RPBE//r²SCAN+rVV10 gives the reaction B(CH3)3(g) → B(CH3)2* + CH3* (dissociative adsorption) at the two atoms of one dimer (bare Si and bare Si) on otherwise H-terminated Si(001)-(2×1) (cell area 2.36 nm²) (remark: r2SCAN+rVV10 missed its lab check on barriers) an E(TS) − E(adsorbed reactants) of 0.20 eV, a TS energy relative to isolated reactants of 0.46 eV, an energy barrier in the reverse direction of 1.82 eV and an overall activation energy (maximum energy increase from any state to any later state) of 0.46 eV.
HSE06-D3(BJ)//r²SCAN+rVV10 gives the etch step H(g) → H (on its neighbour Ge), with the surface's Ge-Ge parted (the first reaction of H• near the Ge-Ge back bond of (*Ge)2(*GeCl)GeCl) on Ge(100)(2×1)-Cl, one Cl atop each dimer atom (1.28 nm² supercell) (remark: this method missed its lab check on barriers; a lower path may exist; another bond may react more easily; semilocal DFT tends to lower or remove radicals' barriers; the saddle may be that of another motion) a forward activation barrier starting from the adsorbed reactant of 0.02 eV, a transition state energy with respect to the separated reactants of 0.00 eV, a transition-state energy relative to the final state, E$_{TS}$ − E$_{FS}$ of 0.98 eV and an overall energy barrier (largest energy rise from any state to any later state) of 0.02 eV.
HSE06-D3(BJ)//r²SCAN+rVV10 gives the etch step (*O)SiF3 + HF(g) → *OH + SiF4(g) (HF breaking the last Si-O back bond; once the site has reacted with 2 HF) on amorphous SiO$_2$ with a free OH density of 1.4 nm⁻² (reacting Si initially has nearest neighbors F at 1.56, 1.57 and 1.58 Å and O at 1.59 Å and loses its bond to the one at 1.59 Å, 1.45 nm² cell) (remark: r2SCAN+rVV10 missed its lab check on barriers; one patch of a glass that a learned potential made; one site of one small amorphous model; the surface is metastable, as it has a lower form) an E(TS) − E(adsorbed reactants) of 1.18 eV, a TS energy relative to isolated reactants of 0.75 eV, a reverse barrier height measured from the adsorbed product state of 0.89 eV and an overall energy barrier (largest increase from any state to a subsequent one, including desorption) of 1.18 eV.
r²SCAN+rVV10 gives the ligand transfer O* + BBr3 → O-BBr2* + Br*, which hands Br to a top Al atom (originally bonded to 3 O) on unmodified α-Al$_2$O$_3$(0001) surface (1.37 nm² supercell) (remark: not checked against measurements) a forward activation barrier starting from the adsorbed reactant of 0.12 eV, a transition state energy with respect to the separated reactants of -0.70 eV, a transition-state energy relative to the final state, E$_{TS}$ − E$_{FS}$ of 2.62 eV and an overall energy barrier (largest energy rise from any state to any later state) of 0.12 eV.
HSE06-D3(BJ)//r²SCAN+rVV10 predicts that the reaction N-H* + SiH3Cl → N-SiH3* + HCl on amorphous Si3N4 with 4.3 NH2 and 4.3 NH per nm² (1.16 nm² cell) (remark: r2SCAN+rVV10 missed its lab check on barriers; its edge-sharing tetrahedra may be unusually reactive; one patch of a glass that a learned potential made; the slab has a lower form) has an E$_{TS}$ − E$_{IS}$, with the adsorbed state as initial state (IS) of 0.69 eV and an E$_{TS}$ relative to the separated reactants of -0.35 eV.
ωB97M-V//r²SCAN+rVV10 predicts that the reaction MoO2Cl* + H2 → MoHOCl(OH)* on amorphous HfO$_2$ with 6.7 OH per nm² plus the O-MoO$_2$Cl* groups left by O-H* + MoO$_2$Cl$_2$ → O-MoO$_2$Cl* + HCl (surface cell area 1.19 nm²) (remark: not checked against measurements; a lower path may exist; one patch of a glass that a learned potential made) has an E$_{TS}$ − E$_{IS}$, with the adsorbed state as initial state (IS) of 1.54 eV and an E$_{TS}$ relative to the separated reactants of 1.42 eV.
RPBE//r²SCAN+rVV10 gives the reaction SiHCl3(g) → SiHCl2* + Cl* (dissociative adsorption) at two neighbouring rebonded atoms at a step's foot (bare Ge and bare Ge) on otherwise H-covered Si(001)-(2×1) with SB steps (rebonded) (4.73 nm² supercell) (remark: r2SCAN+rVV10 missed its lab check on barriers) a surface reaction barrier from the adsorbed reactant, E$_{act}$ of 0.18 eV, an E$_{TS}$ relative to separated reactants of 0.43 eV, a reverse barrier height E$_b$,rev of 1.53 eV and an overall activation energy, largest rise from any state to a later one of 0.43 eV.
r²SCAN+rVV10 predicts that the reaction SiCl2(g) + CH3* → CH2(SiHCl2)* (insertion in a surface bond) at a surface Si atom on otherwise H-covered (0001) surface of 4H-SiC (next to an H-covered Si atom, in-plane cell area 0.98 nm²) (remark: not checked against measurements) has a surface reaction barrier from the adsorbed reactant, E$_{act}$ of 1.89 eV, an E$_{TS}$ relative to separated reactants of 1.52 eV, a reverse barrier height E$_b$,rev of 3.17 eV and an overall activation energy, largest rise from any state to a later one of 1.89 eV.
RPBE//r²SCAN+rVV10 gives the etch step *RuBr + *Br → RuBr2(g) (the Ru is an adatom, and takes Br from the terrace) on Ru(0001) bearing 1.0 terrace Br per nm² (1.01 nm² supercell) (remark: not checked against measurements; a higher saddle may lie on the way; its electronic state is in doubt) an E$_a$ of 0.15 eV.
optB88-vdW//r²SCAN+rVV10 gives the reaction O-H* + Mo(NMe2)4 → O-Mo(NMe2)3* + HNMe2 (Mo(NMe2)4 = tetrakis(dimethylamido)molybdenum) on TiN(111) terminated by a full O overlayer where the next N plane would sit, with one H per three O (surface cell area 0.93 nm²) (remark: r2SCAN+rVV10 missed its lab check on barriers; a lower, reacted state exists; from a constrained structure, not a true saddle) an E$_{TS}$ − E$_{IS}$, with the adsorbed state as initial state (IS) of 0.07 eV.